We ran DFT (r2SCAN) on Ga5AuRu4 in P4/mmm and found that its mean density of states in a window of roughly ±0.2 eV centred on EF is 0.517 states/eV per atom.

We ran DFT-PBEsol on FeMn3B3C in Pm ((001) biaxial strain, ε = +1.6%) and found that its mean density of states in a window of roughly ±0.2 eV centred on EF is 0.502 states/eV per atom, its spin polarisation in the vicinity of the Fermi level is -43.43 %, its max. atomic spin moment ms is 1.645 μ_B, its energy difference ΔE with respect to the unstrained lattice is 6.013 meV/atom and its half-trace of the in-plane stress tensor (compression negative) is 7.707 GPa.

When TaO2 in I41/amd is calculated with WC, the mean density of states in a window of roughly ±0.2 eV centred on EF is 0.228 states/eV per atom.

When YAuSi in P63/mmc is calculated with DFT (LDA), the mean density of states in a window of roughly ±0.2 eV centred on EF is 0.390 states/eV per atom.

When Zn2Cd3Se3Te2 in R3m (at 2 GPa) is calculated with mBEEF, the mean density of states in a window of roughly ±0.2 eV centred on EF is 0.225 states/eV per atom.

We ran DFT (r2SCAN) on Ga4Ni2CoCa in R-3m ((10-10) biaxial strain, ε = -1.5%) (remark: doubtful: the average over energy may be far from the value at the Fermi level itself, and can even change the other way) and found that its mean density of states in a window of roughly ±0.2 eV centred on EF is 0.498 states/eV per atom.

When Sr2Zn2GeSn in P-6m2 is calculated with DFT (r2SCAN), the mean density of states in a window of roughly ±0.2 eV centred on EF is 0.214 states/eV per atom, the VRH shear modulus G is 35.29 GPa, the polycrystalline Young's modulus (Hill) is 84.55 GPa, the single-crystal elastic constant C11 is 116.7 GPa, the single-crystal elastic constant C12 is 25.23 GPa and the single-crystal elastic constant C13 is 23.84 GPa.

When InVHf2 in P4/mmm is calculated with DFT (LDA), the mean density of states in a window of roughly ±0.2 eV centred on EF is 1.090 states/eV per atom and the Fermi-surface average of vF is 2.782 10⁵ m/s.

When Ti6IrGa2 in P-62m is calculated with DFT (LDA), the mean density of states in a window of roughly ±0.2 eV centred on EF is 1.213 states/eV per atom.

We ran DFT (r2SCAN) on half-Heusler ErNiSb in F-43m (+2% biaxial strain in the (110) plane, other dimensions held) and found that its mean density of states in a window of roughly ±0.2 eV centred on EF is 2.097 states/eV per atom, its Fermi-surface average of vF is 0.179 10⁵ m/s, its spin polarisation in the vicinity of the Fermi level is -98.87 %, its max. atomic spin moment ms is 2.936 μ_B, its energy difference ΔE with respect to the unstrained lattice is 11.72 meV/atom and its half-trace of the in-plane stress tensor (compression negative) is 4.201 GPa.

We ran DFT (LDA) on HfNbPtS6 in P3m1 and found that its mean density of states in a window of roughly ±0.2 eV centred on EF is 0.283 states/eV per atom.

When WTa2S2Se4 in P3m1 is calculated with r2SCAN+D3(BJ), the mean density of states in a window of roughly ±0.2 eV centred on EF is 0.510 states/eV per atom.